rock-salt MgO with 3 Be for Mg in 16 formula units, lowest arrangement found, stress-free, space group Cm, pseudocubic axes a ≤ b ≤ c by LDA (remark: not checked against measurements; includes local shifts around the defects) -> average polar shift of Mg in the a direction 0.023 Å, avg. Mg polar shift ∥ b 0.055 Å, average c-axis polar displacement of magnesium atoms 0.055 Å, ionic polarization calculated from formal charges 31.2 μC/cm2